Relaxed structures from a DFT study of the aqueous equilibrium [Mo(OH)4(H2O)2] + C6H8O7 ⇌ [Mo(C6H6O7)(OH)2(H2O)] + 3 H2O; ligand, in any protonation state: citrate

They can include metastable forms and fragments. Learned potentials proposed many of the starting structures.

A dissolved species (6 C, 10 H, 1 Mo and 10 O atoms, triplet), relaxed in B3LYP-D4 in a continuum of water:
27
pbc="F F F"
Mo -2.006 0.52 0.321
O 0.081 -0.203 0.745
C 0.736 -0.587 -0.483
C 2.244 -0.651 -0.268
C 2.852 0.649 0.198
O 4.099 0.485 0.643
O 2.299 1.732 0.167
C 0.206 -1.95 -0.956
C -1.303 -2.148 -1.121
O -2.146 -1.286 -0.636
O -1.689 -3.169 -1.697
C 0.334 0.511 -1.491
O -0.738 1.164 -1.153
O 0.956 0.688 -2.529
H 2.741 -0.935 -1.209
H 2.481 -1.441 0.461
H 0.683 -2.212 -1.91
H 0.532 -2.709 -0.225
O -2.334 -0.241 2.043
O -3.678 1.069 -0.387
O -1.757 2.486 1.222
H 0.141 -0.912 1.411
H 4.472 1.348 0.909
H -2.305 0.352 2.814
H -3.965 1.982 -0.201
H -0.853 2.846 1.201
H -2.08 2.614 2.131

A dissolved species (6 C, 10 H, 1 Mo and 10 O atoms, triplet), relaxed in B3LYP-D4 in a continuum of water:
27
pbc="F F F"
Mo 1.487 0.536 -0.115
O -0.342 0.456 0.562
C -1.291 -0.459 0.058
C -1.637 -0.124 -1.41
C -0.497 0.08 -2.397
O 0.654 0.507 -1.956
O -0.699 -0.081 -3.601
C -0.843 -1.919 0.301
C 0.544 -2.357 -0.15
O 1.516 -1.484 -0.155
O 0.75 -3.539 -0.422
C -2.586 -0.256 0.878
O -3.608 -0.888 0.693
O -2.494 0.675 1.814
H -2.313 -0.887 -1.816
H -2.185 0.834 -1.423
H -1.578 -2.605 -0.136
H -0.844 -2.095 1.391
O 3.247 0.715 -0.887
O 1.378 2.703 0.014
O 2.235 0.521 1.903
H -1.576 1.038 1.758
H 3.812 1.462 -0.624
H 2.15 3.184 0.358
H 0.595 3.077 0.455
H 1.937 1.225 2.506
H 2.188 -0.315 2.399

A dissolved species (6 C, 12 H, 1 Mo and 11 O atoms, triplet), relaxed in B3LYP-D4 in a continuum of water:
30
pbc="F F F"
Mo 1.635 -1.086 2.12
O -2.879 0.641 -0.441
C -1.486 0.455 -0.584
C -0.843 1.873 -0.676
C 0.648 1.962 -0.936
O 1.459 2.25 -0.064
O 1.07 1.759 -2.174
C -1.23 -0.471 -1.797
C -1.65 0.148 -3.103
O -2.761 -0.35 -3.616
O -1.02 1.046 -3.654
C -0.938 -0.24 0.682
O 0.303 -0.553 0.626
O -1.696 -0.409 1.646
H -1.043 2.381 0.276
H -1.37 2.421 -1.47
H -0.157 -0.691 -1.87
H -1.774 -1.409 -1.631
O 0.257 -1.301 3.413
O 2.513 0.594 1.973
O 2.196 -2.574 1.05
O 3.082 -1.572 3.684
H -3.1 0.4 0.48
H -0.623 -1.075 3.033
H 2.989 -2.437 4.121
H 2.908 -3.12 1.425
H -2.975 0.096 -4.46
H 0.322 1.544 -2.804
H 2.141 1.204 1.298
H 4.023 -1.484 3.456

A dissolved species (6 C, 12 H, 1 Mo and 11 O atoms, triplet), relaxed in B3LYP-D4 in a continuum of water:
30
pbc="F F F"
Mo -1.526 -0.923 0.049
O -0.477 0.661 -0.185
C 0.901 0.657 0.16
C 1.705 1.178 -1.048
C 1.332 0.467 -2.325
O 0.752 0.987 -3.261
O 1.702 -0.815 -2.332
C 1.046 1.576 1.402
C 2.411 1.637 2.046
O 3.315 2.294 1.316
O 2.669 1.171 3.142
C 1.317 -0.786 0.547
O 0.338 -1.637 0.569
O 2.48 -1.057 0.831
H 2.779 1.043 -0.863
H 1.495 2.247 -1.178
H 0.338 1.224 2.161
H 0.76 2.591 1.09
O -1.437 -1.75 -1.719
O -2.064 -0.775 1.92
O -2.652 -2.886 0.379
O -3.385 0.07 -0.535
H 1.401 -1.245 -3.155
H 4.174 2.298 1.78
H -2.162 -1.584 -2.343
H -2.923 -0.368 2.119
H -3.325 -2.887 1.079
H -3.063 -3.288 -0.404
H -4.1 0.11 0.125
H -3.803 -0.21 -1.368

A dissolved species (6 C, 12 H, 1 Mo and 11 O atoms, singlet), relaxed in B3LYP-D4 in a continuum of water:
30
pbc="F F F"
Mo -1.071 0.523 1.401
O -0.237 0.363 -0.449
C 0.134 -0.966 -0.835
C -1.034 -1.62 -1.611
C -1.611 -0.787 -2.743
O -2.072 -1.286 -3.757
O -1.647 0.527 -2.562
C 1.404 -0.918 -1.71
C 2.535 -0.068 -1.165
O 3.709 -0.388 -1.221
O 2.178 1.11 -0.654
C 0.358 -1.819 0.437
O -0.133 -1.32 1.534
O 0.934 -2.903 0.382
H -0.733 -2.596 -2.012
H -1.872 -1.79 -0.913
H 1.775 -1.932 -1.894
H 1.143 -0.473 -2.685
O -1.15 0.732 3.562
O -2.714 0.229 1.184
O -1.095 2.665 1.222
O 1.169 1.176 2.096
H -1.17 0.741 -1.7
H 1.17 1.125 -0.607
H -0.927 1.576 3.99
H -0.802 0.028 4.133
H -0.851 3.237 1.97
H -0.746 3.085 0.418
H 1.834 1.137 1.386
H 1.52 0.611 2.803

A dissolved species (6 C, 10 H, 1 Mo and 10 O atoms, singlet), relaxed in B3LYP-D4 in a continuum of water:
27
pbc="F F F"
Mo 1.854 -0.087 0.383
O 0.319 -0.082 -0.929
C -0.92 -0.557 -0.411
C -1.731 0.644 0.111
C -0.997 1.515 1.094
O 0.197 1.435 1.366
O -1.771 2.432 1.65
C -1.721 -1.247 -1.529
C -0.974 -2.333 -2.278
O -1.513 -3.339 -2.711
O 0.318 -2.114 -2.492
C -0.644 -1.53 0.766
O 0.514 -1.375 1.328
O -1.485 -2.346 1.143
H -2.682 0.325 0.562
H -1.989 1.293 -0.744
H -2.658 -1.663 -1.138
H -1.982 -0.482 -2.28
O 2.476 1.778 -0.453
O 3.051 -1.152 -0.142
O 2.766 0.609 2.206
H -1.247 2.995 2.254
H 0.576 -1.267 -2.008
H 2.748 2.527 0.106
H 2.004 2.146 -1.218
H 3.085 1.524 2.292
H 2.407 0.352 3.071

A dissolved species (6 C, 10 H, 1 Mo and 10 O atoms, singlet), relaxed in B3LYP-D4 in a continuum of water:
27
pbc="F F F"
Mo 2.208 0.035 0.207
O 0.684 0.095 -1.069
C -0.501 -0.557 -0.66
C -1.421 0.484 0.016
C -0.764 1.266 1.121
O 0.429 1.236 1.408
O -1.611 2.038 1.78
C -1.175 -1.138 -1.927
C -2.625 -1.589 -1.852
O -3.45 -1.245 -2.688
O -2.972 -2.406 -0.873
C -0.135 -1.658 0.362
O 0.997 -1.508 0.947
O -0.906 -2.604 0.611
H -2.34 0.031 0.419
H -1.736 1.218 -0.745
H -1.119 -0.362 -2.7
H -0.581 -2 -2.273
O 2.666 2.036 -0.389
O 3.507 -0.846 -0.42
O 3.079 0.587 2.109
H -1.138 2.549 2.467
H -2.19 -2.568 -0.24
H 2.87 2.732 0.259
H 2.165 2.453 -1.111
H 3.32 1.51 2.301
H 2.739 0.209 2.937

A dissolved species with 12 outer waters (6 C, 36 H, 1 Mo and 23 O atoms, singlet), relaxed in B3LYP-D4 in a continuum of water:
66
pbc="F F F"
Mo -1.27 -0.555 0.694
O -0.386 -0.882 -1.138
C -0.303 -2.259 -1.524
C -1.596 -2.657 -2.277
C -2.016 -1.701 -3.381
O -2.615 -2.066 -4.379
O -1.748 -0.415 -3.184
C 0.925 -2.477 -2.434
C 2.215 -1.853 -1.948
O 3.312 -2.376 -2.087
O 2.102 -0.655 -1.398
C -0.221 -3.127 -0.244
O -0.642 -2.541 0.839
O 0.19 -4.284 -0.276
H -1.503 -3.664 -2.702
H -2.437 -2.671 -1.563
H 1.085 -3.548 -2.604
H 0.724 -2.01 -3.413
O -1.461 -0.334 2.855
O -2.927 -0.595 0.38
O -0.996 1.571 0.61
O 0.95 -0.24 1.383
H -1.196 -0.329 -2.332
H 1.113 -0.465 -1.252
H -1.072 0.51 3.199
H -1.059 -1.109 3.331
H -0.703 1.962 1.471
H -0.408 1.913 -0.135
H 1.062 0.324 2.161
H 1.547 -1.031 1.518
O -1.616 1.877 -4.866
H -1.723 1.063 -4.332
H -2.514 2.109 -5.149
O 3.194 1.649 -0.158
H 2.95 0.818 -0.613
H 2.694 1.606 0.673
O -0.348 3.835 -3.401
H -1.011 4.481 -3.114
H -0.851 3.168 -3.932
O 2.577 -2.308 1.758
H 3.413 -2.204 1.232
H 2.18 -3.134 1.442
O 0.53 2.257 -1.367
H 0.278 2.911 -2.065
H 1.467 2.39 -1.143
O -2.982 3.469 3.425
H -2.94 4.433 3.524
H -3.247 3.316 2.483
O -0.405 -2.688 3.583
H -0.374 -2.872 2.617
H 0.524 -2.645 3.858
O 5.701 0.646 0.534
H 4.85 1.105 0.336
H 5.9 0.874 1.455
O -3.522 2.819 0.804
H -2.671 2.371 0.606
H -3.543 3.588 0.215
O 4.842 -1.99 0.278
H 4.458 -2.039 -0.621
H 5.172 -1.065 0.37
O -4.215 0.039 3.448
H -3.267 -0.114 3.253
H -4.23 0.301 4.38
O -0.623 2.186 3.212
H -1.429 2.738 3.404
H 0.115 2.579 3.699

A dissolved species with 12 outer waters (6 C, 36 H, 1 Mo and 23 O atoms, singlet), relaxed in B3LYP-D4 in a continuum of water:
66
pbc="F F F"
Mo -0.801 0.231 1.487
O -0.814 -0.323 -0.459
C -0.59 -1.691 -0.713
C -1.946 -2.39 -1.031
C -2.641 -1.746 -2.208
O -2.323 -2.011 -3.372
O -3.578 -0.858 -1.996
C 0.407 -1.89 -1.888
C 1.756 -1.253 -1.643
O 2.666 -1.855 -1.08
O 1.947 -0.014 -2.06
C -0.009 -2.38 0.553
O 0.167 -1.601 1.578
O 0.258 -3.58 0.558
H -1.763 -3.444 -1.276
H -2.577 -2.333 -0.136
H 0.568 -2.965 -2.031
H -0.035 -1.479 -2.802
O -0.212 0.855 3.506
O -2.388 -0.131 2.024
O -1.107 2.315 1.089
O 1.321 0.949 1.16
H -3.858 -0.72 -1.021
H 1.098 0.446 -2.385
H 0.043 1.8 3.578
H 0.487 0.304 3.959
H -0.701 2.918 1.757
H -0.947 2.726 0.198
H 2.153 0.422 1.102
H 1.541 1.865 0.862
O -1.68 0.336 -4.75
H -2.034 -0.506 -4.392
H -2.463 0.866 -4.965
O -0.396 3.479 -1.216
H -0.907 4.198 -1.615
H -0.396 2.723 -1.864
O 3.957 1.831 -1.03
H 3.374 1.235 -1.538
H 3.332 2.479 -0.636
O 3.785 -0.208 0.847
H 3.545 -0.902 0.197
H 4.037 0.564 0.287
O 0.151 3.577 3.152
H 1.025 3.943 2.94
H -0.276 4.236 3.721
O -0.298 1.181 -2.54
H -0.671 0.651 -1.774
H -0.815 0.926 -3.345
O -4.494 -0.457 0.361
H -5.001 0.369 0.344
H -3.766 -0.306 1.011
O 1.968 3.399 0.156
H 1.158 3.591 -0.375
H 2.077 4.145 0.764
O -2.917 -2.887 2.652
H -2.413 -3.408 2.01
H -2.705 -1.959 2.426
O -0.862 -4.272 -4.109
H -1.458 -4.725 -4.723
H -1.362 -3.476 -3.823
O 4.055 -0.576 3.542
H 4.001 -0.426 2.568
H 4.574 0.168 3.883
O 1.575 -0.73 4.655
H 1.691 -0.572 5.604
H 2.483 -0.651 4.263

A dissolved species with 12 outer waters (6 C, 34 H, 1 Mo and 22 O atoms, triplet), relaxed in B3LYP-D4 in a continuum of water:
63
pbc="F F F"
Mo -1.816 -0.798 0.133
O 0.323 -1.213 0.364
C 0.848 -1.967 -0.735
C 2.379 -1.915 -0.776
C 2.951 -0.586 -1.195
O 4.124 -0.665 -1.774
O 2.37 0.483 -1.007
C 0.396 -3.437 -0.636
C -1.09 -3.758 -0.475
O -1.946 -2.849 -0.158
O -1.432 -4.944 -0.629
C 0.22 -1.292 -1.974
O -0.903 -0.709 -1.731
O 0.76 -1.324 -3.081
H 2.763 -2.693 -1.448
H 2.768 -2.146 0.23
H 0.757 -3.988 -1.516
H 0.898 -3.883 0.239
O -1.95 -1.02 2.019
O -3.587 -0.532 -0.521
O -1.545 1.308 0.325
H 0.69 -1.497 1.277
H 4.487 0.253 -2.037
H -1.655 -0.298 2.643
H -3.909 0.385 -0.56
H -1.493 1.828 -0.546
H -2.163 1.782 0.958
O 1.101 1.984 0.918
H 0.153 1.741 0.821
H 1.555 1.373 0.299
O -1.242 2.696 -1.859
H -0.537 3.317 -1.568
H -0.82 2.178 -2.586
O 5.075 1.633 -2.576
H 5.628 2.074 -1.912
H 4.281 2.207 -2.676
O 0.968 4.103 -0.864
H 1.079 3.47 -0.115
H 1.002 4.991 -0.477
O -4.555 0.089 2.632
H -4.746 -0.057 3.571
H -3.771 -0.468 2.444
O 2.478 2.615 -2.71
H 2.445 1.847 -2.094
H 2.071 3.334 -2.18
O 0.19 1.456 -3.918
H 1.027 1.881 -3.628
H 0.335 0.502 -3.762
O 1.453 0.898 3.361
H 1.443 1.363 2.482
H 2.152 1.312 3.888
O 1.278 -1.73 2.678
H 0.605 -2.13 3.251
H 1.399 -0.808 3.022
O -3.11 2.363 2.164
H -3.626 3.165 1.991
H -3.762 1.642 2.356
O -4.129 -5.459 -0.306
H -4.228 -6.398 -0.521
H -3.165 -5.276 -0.418
O -1.276 0.888 3.799
H -0.304 1.018 3.724
H -1.693 1.663 3.379

A dissolved species with 12 outer waters (6 C, 34 H, 1 Mo and 22 O atoms, triplet), relaxed in B3LYP-D4 in a continuum of water:
63
pbc="F F F"
Mo -1.36 -0.154 -0.805
O 0.627 -1.018 -0.384
C 1.327 -1.33 -1.599
C 2.82 -1.458 -1.304
C 3.373 -0.218 -0.645
O 4.504 -0.394 -0.001
O 2.802 0.868 -0.701
C 0.776 -2.631 -2.21
C -0.734 -2.753 -2.414
O -1.549 -1.893 -1.901
O -1.153 -3.725 -3.063
C 1.022 -0.154 -2.551
O -0.044 0.512 -2.224
O 1.701 0.07 -3.545
H 3.376 -1.626 -2.241
H 3.004 -2.33 -0.661
H 1.261 -2.813 -3.18
H 1.064 -3.47 -1.556
O -1.817 -1.047 0.834
O -2.997 0.525 -1.526
O -1.123 1.708 0.227
H 0.583 -1.827 0.24
H 4.788 0.474 0.459
H -1.48 -0.628 1.668
H -3.302 1.407 -1.252
H -0.296 1.733 0.793
H -1.912 1.954 0.808
O -4.425 -0.242 1.468
H -4.686 -0.659 2.303
H -3.576 -0.672 1.222
O 0.984 -2.194 3.664
H 0.394 -1.405 3.612
H 0.628 -2.733 4.387
O -0.596 -0.022 3.091
H 0.057 0.589 2.674
H -1.075 0.507 3.746
O 5.209 1.8 1.217
H 4.443 2.413 1.353
H 5.554 1.617 2.105
O 3.014 3.471 1.477
H 2.771 3.699 0.539
H 3.087 4.311 1.954
O 1.125 1.489 1.584
H 1.711 2.271 1.726
H 1.579 0.986 0.882
O -4.975 -1.406 -1.815
H -4.289 -0.705 -1.731
H -5.218 -1.612 -0.899
O -3.996 -3.713 -3.138
H -4.284 -2.905 -2.66
H -3.014 -3.695 -3.098
O -3.283 2.25 1.605
H -3.757 1.381 1.646
H -3.128 2.503 2.528
O 2.355 3.627 -1.143
H 2.523 2.667 -1.187
H 1.38 3.716 -1.275
O 0.25 -3.026 1.172
H 0.562 -2.813 2.088
H -0.698 -2.797 1.186
O -0.393 3.803 -1.499
H -0.733 3.092 -0.913
H -0.761 4.622 -1.137
